Calculated properties

r²SCAN gives NbV6Os (space group #200) a formation enthalpy of -0.09 eV atom⁻¹.
r2SCAN+rVV10 gives Fe4AlSi5 (space group #51) a density ρ of 5.57 g cm⁻³, a formation energy ΔEcp relative to the most competing phases of 25 meV atom⁻¹, an E_coh per atom of 5.03 eV atom⁻¹ and a D(EF) of 0.17 per eV per atom.